Calculated properties

[rev-vdW-DF2] LiAl(CN2)2 (C2/m): magnetic moment per atom = 0.00 Bohr magnetons per atom
[DFT (r2SCAN)] KGdIrH₆ (F4̄3m, No. 216) (remark: the magnetic order is undecided): magnetic moment per atom = 0.00 Bohr magnetons per atom
[DFT (r2SCAN)] Cs₂KCoH₆ (Fm3̄m, No. 225): magnetic moment per atom = 0.00 Bohr magnetons per atom
[DFT (r2SCAN)] MgTiPd₂ (Fm3̄m, No. 225): magnetic moment per atom = 0.00 Bohr magnetons per atom
[DFT (r2SCAN)] Hf2SnP (P63/mmc): magnetic moment per atom = 0.00 Bohr magnetons per atom
[hybrid DFT (HSE06)] K₂Ti(BO₃)₂ (R3̄m, No. 166): magnetic moment per atom = 0.00 Bohr magnetons per atom
[DFT (r2SCAN)] Na₃AgCl₄ (Pm3̄m, No. 221): magnetic moment per atom = 0.00 Bohr magnetons per atom
[DFT (r2SCAN)] NaClO₂ (C2/c, No. 15): magnetic moment per atom = 0.00 Bohr magnetons per atom
[DFT (r2SCAN)] KZnScTe₃ (Cmmm, No. 65): magnetic moment per atom = 0.00 Bohr magnetons per atom
[r²SCAN+rVV10] EuCl₉ (P1, No. 1) (remark: the magnetic order is undecided): magnetic moment per atom = 0.60 Bohr magnetons per atom
[DFT-PBEsol] Li₂Zn₃SiSb₄ (I4̄2m, No. 121): magnetic moment per atom = 0.00 Bohr magnetons per atom
[rev-vdW-DF2] Zr₂NBr₂ (P3̄m1, No. 164): magnetic moment per atom = 0.00 Bohr magnetons per atom
[r²SCAN+rVV10] Li2ZrBi2 (P-3m1): magnetic moment per atom = 0.00 Bohr magnetons per atom
[DFT (r2SCAN)] CeRu₃B₂ (P6/mmm, No. 191): magnetic moment per atom = 0.00 Bohr magnetons per atom
[DFT (r2SCAN)] rocksalt zirconium monoxide: magnetic moment per atom = 0.00 Bohr magnetons per atom
[DFT (r2SCAN)] Tc2OsC (P-3m1): magnetic moment per atom = 0.00 Bohr magnetons per atom